{"formula": "nickel silicide NiSi2", "sg": "No. 225", "case": "uniaxial strain ε = -2.25% along [110]", "xc": "GFN1-xTB (tight binding)", "remark": "without LO-TO splitting", "top zone-centre optical mode [cm⁻¹]": 230}
{"formula": "zincblende FeN", "sg": "No. 216", "case": "uniaxial strain ε = +1.6% along [110]", "xc": "optB88-vdW", "remark": "without LO-TO splitting", "top zone-centre optical mode [cm⁻¹]": 638}